{"formula": "amorphous InGaZnO₄", "case": "O atom (bonded to 2 In and 1 Ga; 3.44 Å from the defect) at interstitial H (charge -1; as H on metal; nearest metals Zn at 1.7 Å, Ga at 1.7 Å, Ga at 3.1 Å, In at 3.4 Å and In at 3.4 Å)", "xc": "LAK on r2SCAN geometries", "remark": "such values missed their lab check; a learned potential made the glass; usually not the lowest form at this charge; includes a lasting rearrangement of the glass", "¹⁷O quadrupolar coupling constant C_Q [MHz]": 5.26}